{"formula": "Ga4AlAs4Sb", "sg": "Cm", "case": "(010) surface, 4.1 Å film", "xc": "GGA-PBEsol", "mean distance to the nearest neighbour [Å]": 2.420, "distance between the film's outermost nuclei [Å]": 3.167, "shortest distance between two atoms [Å]": 2.393}
{"formula": "WSiC2", "sg": "No. 186", "case": "Si(C)[0] defect (3-fold site), 32-atom cell", "xc": "GGA-PBE", "mean outward shift of the defect site's first shell of neighbours [Å]": 0.217, "largest shift of a host atom [Å]": 0.454}
{"formula": "Pb8Se5S3", "case": "sheet", "xc": "optB88-vdW", "ionization potential [eV]": 4.6}
{"formula": "ScYN2", "case": "(110) film, about 10 Å thick ({100} on the underlying cubic axes), with In for the outermost Y", "xc": "HSE", "ionization potential [eV]": 4.5}
{"formula": "Zn3S2Se(010)", "sg": "No. 44", "case": "17.3 Å film", "xc": "HSE06@PBE", "electron affinity [eV]": 3.5}
{"formula": "Co2NiSi6", "sg": "I4/mmm", "case": "(100) surface, 5.6 Å film", "xc": "r2SCAN+rVV10", "density of states within about 0.2 eV of the Fermi level [states/eV per atom]": 0.401}
{"formula": "MoW2N3", "sg": "No. 156", "case": "v(W)[0] defect (site 1 of 4), 48-atom cell", "xc": "GGA-PBE", "mean outward shift of the defect site's first shell of neighbours [Å]": 0.011, "largest shift of a host atom [Å]": 0.222}
{"formula": "B1 LaSe(001)", "case": "12.2 Å film", "xc": "BLYP", "remark": "doubtful: it includes the strain energy of another functional's geometry", "surface energy [J/m²]": 0.4}